Calculated properties

Within HSE06, substitutional P on the N site (P_N) in Al7BN8 (Cm) (ordered alloy, 2a site coordinated by 1 B and 3 Al at an average distance of 1.83 Å) (remark: this charge state isn't settled) is found to have a d_min(P–B), q = 0 of 1.93 Å, a P displacement from the ideal lattice site, charge state 0 of 0.03 Å, a d_min(P–B), q = -2 of 1.94 Å and a P displacement from the ideal lattice site, charge state -2 of 0.03 Å.